First-principles data

* CaLa2Ni4Ga2(010) (C2/m, No. 12), 4.1 Å thick layer: PET-OMat-S (machine-learned potential) surface energy γ 0.94 J/m^2
* ScAgGa (P31m): r²SCAN density of states within about 0.4 eV of the Fermi energy 0.449 states/eV per atom
* Sn5Se6(010) (C2/m, No. 12), 6.1 Å thick layer: SevenNet-l3i5 (machine-learned potential) surface energy γ 0.52 J/m^2
* ordered LaPd2In0.5Al0.5(10-10) (P-3m1, No. 164), 7.8 Å thick layer: r²SCAN (remark: doubtful) density of states within about 0.2 eV of the Fermi energy 0.564 states/eV per atom